Calculated properties

sulvanite-type Cu₃NbSe₄, tellurium atom occupying a selenium lattice site (TeSe), site fraction 1/16 | PBE | substitution energy E_sub 0.47 eV
MnNiAlSi (space group F4̄3m, no. 216) | PBEsol | magnetic moment 0.06 Bohr magnetons per atom